Computed values

WSe2 (2H, freestanding monolayer, 2% biaxial compression) with Nb in place of one W atom by HSE06 => favored charge state with the Fermi energy at the gap centre -1 e, most positive stable charge state 0.00 e, lowest thermodynamically stable charge state -1 e